First-principles data

Calculations on the (010) face of Sb$_2$SeSn$_2$Te$_4$ in Cm (d$_{slab}$ = 9.1 Å) with PBE yield a WF of 4.54 eV. Calculations on Nb2N3 in P-3m1 with rev-vdW-DF2 yield a density of states N(E) averaged over approximately E$_F$ ± 0.2 eV of 0.366 states/eV per atom. Calculations on a neutral Ga-on-Al antisite (site 2 of 2) in In3GaAl2N6 in P3m1 (36-atom cell) with PBEsol yield a calculated widest DOS gap near the Fermi level E$_F$ of 0.547 eV and a calculated HOMO-LUMO energy gap ΔE$_{HL}$ of 0.547 eV. Calculations on Au substituting for Ru in MoRuTaW in F$\bar{4}$3m (on 1 of 8 sublattice sites) with PBEsol yield an a-axis length of 6.286 Å, a mean dopant-site bond length (CN = 8) of 2.779 Å and a relative change in volume per atom of 0.809 %. With PBE, we obtain for Al$_2$AsP in R$\bar{3}$m a volume per atom of 17.4 Å^3/atom. With RPBE, we obtain for a thin (110)-oriented layer of potassium chloride (ca. 11 Å thick) a VBM depth below vacuum of 5.69 eV. Calculations on the (0001) face of dhcp aluminum (d$_{slab}$ = 4.6 Å) with PBE+D3 yield a WF of 4.11 eV. Measurements on Al (Fm-3m) find a work function of 4.2 eV (average value). With PBEsol, we obtain for the (010) surface of Ni2GeSi in Pmc21 (17.2 Å film) a density of states N(E) averaged over approximately E$_F$ ± 0.2 eV of 0.450 states/eV per atom. With PBE, we obtain for Ba2CaHfZr2O9 in Amm2 (remark: doubtful: the cell and its end members may not have kept one structure) a mixing enthalpy with respect to Amm2 Ba$_2$CaHf$_3$O$_9$ and Amm2 Ba$_2$CaZr$_3$O$_9$ of -0.437 meV atom⁻¹. With PBEsol, we obtain for Ni substituting for Cd in LiPt6Cd in P4/mmm (1 in 4) a substitution energy E$_{sub}$ of 0.54 eV. With PBEsol, we obtain for the (010) face of Al$_3$As$_6$Ga$_2$In in Cm (d$_{slab}$ = 6.1 Å) an average nearest-neighbor distance of 2.468 Å, a vertical distance between the film's topmost and bottommost nuclei of 4.798 Å and a closest atom–atom distance of 2.444 Å. Calculations on the (11-20) surface of CoAg in P-6m2 (9.3 Å film) with LDA yield a magnetic moment per atom of 0.83 μ_B/atom. With r²SCAN, we obtain for a neutral Al vacancy (next to 6 Al, 4 Pt and 4 Ru) in Al$_5$NiPt$_2$Ru$_2$ in P4mm (40-site supercell) a density of states N(E) averaged over approximately E$_F$ ± 0.4 eV of 0.450 states/eV per atom. With LDA, we obtain for the (010) face of orthorhombic cadmium stannate (d$_{slab}$ = 14.9 Å) (remark: doubtful: it includes the strain energy of another functional's geometry) a specific surface energy of 1.18 J/m^2. With PBE, we obtain for Br substituting for I in a sheet of MgI2 (1 in 24) a calculated widest DOS gap near the Fermi level E$_F$ of 3.638 eV and a calculated HOMO-LUMO energy gap ΔE$_{HL}$ of 3.638 eV. Calculations on a neutral P vacancy (site 1 of 3) in Ga5AlP3As3 in Pm (24-atom cell) with BLYP yield a calculated HOMO-LUMO energy gap ΔE$_{HL}$ of 0.000 eV. With PBE, we obtain for the (001) face of NbSi$_6$V$_2$ in C222 (d$_{slab}$ = 19.3 Å) a specific surface energy of 2.18 J/m^2. With HSE06, we obtain for a neutral F interstitial defect in Cd$_2$HgS$_2$Se in P3m1 (24-site supercell) (remark: doubtful) a M$_{tot}$ per cell of 0.001 μB and a largest single-site spin moment (m$_{max}$) of 0.000 μB. Calculations on the (110) face of AsPdSe in P2$_1$3 (d$_{slab}$ = 12.9 Å) with r²SCAN yield a WF of 5.17 eV. With PBEsol, we obtain for a neutral Sn-on-Si antisite (next to 3 Ge and 1 Si) in Si2GeSn in P3m1 (32-atom cell, from the pure elements) an E$_{form}$ of 0.16 eV. Calculations on AgLi$_2$Pb in F$\bar{4}$3m with LDA yield a density of states N(E) averaged over approximately E$_F$ ± 0.2 eV of 0.266 states/eV per atom and a Fermi velocity averaged over the Fermi surface of 10.12 10⁵ m/s. Calculations on GePd$_3$Pt$_3$Si$_2$ in Amm2 with PBE (remark: doubtful: it includes the strain energy of another functional's geometry) yield a heat of formation of -0.55 eV/atom. With HSE06, we obtain for a free-standing 2D crystal of BiSbTe$_3$ in R3m (1 monolayer) a calculated E$_{gap}$ of 1.21 eV. Calculations on the (001) face of GeO$_4$Si in P2$_1$ (d$_{slab}$ = 7.0 Å) with HSE06@PBE yield an electron affinity χ of 4.62 eV.